First-principles data

Within HSE, rhombohedral BaTiO₃ is found to have a calculated maximum bandgap in the neighbourhood of the Fermi energy of 4.110 eV and a calculated energy separation between the highest filled and lowest empty states of 4.110 eV. In experiments on BaTiO3 (P4mm), the band gap is 3.1 eV (undoped, approximate).